First-principles data

HSE06@PBE run on Al5Ga3Te4Se4, sheet, -0.8% biaxial strain in its plane finished: calculated band gap = 1.84 eV
PBE0 run on AuNa₃O₃ (No. 136) finished: calculated band gap = 4.46 eV
PBE0@PBE run on W2S3Se (Cm), at 3 GPa finished: calculated band gap = 1.77 eV
HSE06@PBE run on wurtzite CdSe (P63mc) finished: calculated band gap = 1.52 eV; vs experiment: band gap = 1.8 eV (295 K)